Simulation summary

Task: estimate the LC-ωPBE-D3(BJ)/SMD//B3LYP-D4 result for the aqueous cleavage of the Hf-N bond of HfF3-NHHf(OH)3 (a cluster model of the oxidised surface of a nitride of Hf) by acid hydrolysis with H3O⁺ (3 further explicit waters, etchant at 1 mol/L, hydrolysis) (remark: this method missed its lab check; the change with temperature is unreliable; the metal has fewer neighbors than in many solids, so may react far more easily than its film; the metal may hold too few waters; ωB97M-V's barriers on metals are below measured ones; forms with a further bridge, which can be much lower, were left out).
Answer: log₁₀(k_TST/s⁻¹) per bond (80 °C, [etchant] = 1 M) 1.5 and log₁₀(k_TST/s⁻¹) per bond (160 °C, [etchant] = 1 M) 3.6

Task: estimate the r2SCAN-D4/SMD//B3LYP-D4 result for the aqueous-phase Si–O bond cleavage of Si(NH2)(OH)2–OSiH3 (silicon oxynitride cluster) by HF2⁻ in the presence of NH4⁺ (1 M pre-complexed etchant, +3 explicit H2O, associative route) (remark: this method missed its lab check; the change with temperature is unreliable; probably overstates the barrier, as another protonated group would leave first; a lower path may exist).
Answer: log10 k (Eyring, per bond, k in s⁻¹, 80 °C, 1 M preassociated etchant) 4.7

Q: What does LC-ωPBE-D3(BJ)/SMD//B3LYP-D4 give for H2O2/HF oxidation of the Si-H bond in the SiGe cluster model SiH(GeH3)2-H, in water (microsolvated by 3 additional waters, 1 M etchant with its components preassociated, oxidation via a stepwise route) (remark: this method missed its lab check; the change with temperature is unreliable)?
A: The log10 k (Eyring, per bond, k in s⁻¹, 80 °C, 1 M preassociated etchant) is -12.9.

Task: estimate the LC-ωPBE-D3(BJ)/SMD//B3LYP-D4 result for the cleavage of the Si–Si bond in the Si cluster model Si(SiH3)F2-SiH3 by aqueous HF2⁻ (1 further explicit water, etchant at 1 mol/L, associative path) (remark: this method missed its lab check; the change with temperature is unreliable; with so few waters the barrier may be far off).
Answer: log₁₀(k_TST/s⁻¹) per bond (80 °C, [etchant] = 1 M) 0.0